Computed values

Ti$_{3}$MgLa$_{4}$O$_{12}$ (#2)
functional: r2SCAN+U
remark: without LO-TO splitting
top optical phonon: 675 cm-1

BaSeS$_{3}$ (#62)
functional: r2SCAN+rVV10
remark: without LO-TO splitting
top optical phonon: 388 cm-1

MnSrF$_{4}$ (#88)
functional: r2SCAN+U
remark: without LO-TO splitting
top optical phonon: 420 cm-1

BaLa2Sc2O7 (P42/mnm)
functional: r2SCAN
remark: without LO-TO splitting
top optical phonon: 706 cm-1

Gd3NbO7 (Cmcm)
functional: PBEsol
remark: has imaginary modes; without LO-TO splitting
top optical phonon: 821 cm-1

(H3O)LiSO4 (Pna21)
functional: r2SCAN
remark: without LO-TO splitting
top optical phonon: 3008 cm-1

Bi$_{3}$SbS$_{6}$ (#36)
functional: r2SCAN+rVV10
remark: has imaginary modes; without LO-TO splitting
top optical phonon: 315 cm-1

TlCs$_{2}$Cl$_{5}$ (#62)
functional: r2SCAN+rVV10
remark: has imaginary modes; without LO-TO splitting
top optical phonon: 276 cm-1

ZnNa$_{2}$GeO$_{4}$ (#7)
functional: r2SCAN
remark: without LO-TO splitting
top optical phonon: 776 cm-1

Cu$_{2}$EuNaF$_{8}$ (#97)
functional: r2SCAN
remark: without LO-TO splitting
top optical phonon: 498 cm-1

CuScZrS4 (Imma)
functional: r2SCAN
remark: without LO-TO splitting
top optical phonon: 370 cm-1

GaLiAs$_{2}$O$_{7}$ (#5)
functional: r2SCAN
remark: without LO-TO splitting
top optical phonon: 951 cm-1